Calculations on a surface Si atom (bonded to 3 Si, and to Si of the adsorbate; 0.3 Å below the adsorbate-free surface's top heavy atom) beside intact adsorbed Si2Cl6 on bare Si(100), with buckled dimers (p(2×2)) (coverage 0.85 per nm²) with r2SCAN+rVV10 (remark: at best metastable, as a reacted form is lower) yield a length of the shortest silicon–silicon bond of 2.35 Å, a d_max(Si–Si) of 2.40 Å and a length of the Si–Si bond to the adsorbate of 2.35 Å.